DFT results

MACE-MPA-0 (machine-learned potential) predicts that Ca2Pt2Zn (Immm) has a lowest optical phonon at the zone centre (negative if imaginary) of 78.86 cm⁻¹.

r2SCAN meta-GGA gives Mg3Pt4Al (I4/mmm) a formation energy of -0.98 eV per atom.

PET-OMat-S (machine-learned potential) gives Y4HfRh5 (P4/mmm) ([001] axis strained uniaxially by +1%) a volume of 19.7 Å³ per atom.

HSE06 hybrid DFT predicts that Pt2Ti3Si4 (P3m1) has a formation energy of -0.50 eV per atom.

r2SCAN meta-GGA predicts that Sc2In3BN6 (P3m1) has a density of 6.584 g/cm³, a mean distance to the nearest neighbour of 2.205 Å, a lattice constant a of 3.161 Å, a lattice constant c of 15.43 Å and a mean distance from the B site to its 6 nearest neighbours of 2.055 Å.

r2SCAN meta-GGA gives GaCoF6 (R-3) a density of 4.356 g/cm³, a mean distance to the nearest neighbour of 1.899 Å, a lattice constant a of 4.922 Å, a lattice constant c of 13.22 Å and a mean distance from the Ga site to its 6 nearest neighbours of 1.897 Å.

r2SCAN meta-GGA gives TiVAl (I4mm) (remark: doubtful) a volume of 15.7 Å³ per atom.

MS2 gives Mo2Ir3Co3 (Pm) a net magnetic moment of 0.44 μB per atom.

DFT (PBEsol) gives Ba2P2O5 (P4/mmm) a calculated band gap of 0.00 eV.

r2SCAN meta-GGA predicts that Sn7Ge7Si2 (P3m1) ((10-10) biaxial strain, ε = -1%) has an energy relative to the unstrained cell of 2.368 meV/atom and a mean in-plane stress, positive in tension of -1.320 GPa.

WC predicts that L21 ZrRu2Sn has a density of states within about 0.2 eV of the Fermi level of 0.121 states/eV per atom.

DFT (PBEsol) predicts that Hf3Nb3Ge2Si (P-62m) (remark: doubtful: two programs disagree under PBEsol) has an extinction coefficient at 589 nm of 3.523.

HSE06 hybrid DFT gives PdNi3B2 (Fmm2) ([100] axis strained uniaxially by +2%) a calculated band gap of 0.00 eV.

PET-OMat-S (machine-learned potential) predicts that Mo2RhAg5 (Amm2) has a lowest optical phonon at the zone centre (negative if imaginary) of -60.89 cm⁻¹.

r2SCAN meta-GGA predicts that Rb2CoF6 (Fm-3m) (-3.6% strain along the [001] axis, no transverse cell relaxation) has a net magnetic moment of 0.56 μB per atom.

r2SCAN meta-GGA gives SrBi2TiO6 (R3) a hole mass (harmonic mean over directions) of 2.879 m_e and a median energy of the optical transitions of 6.036 eV.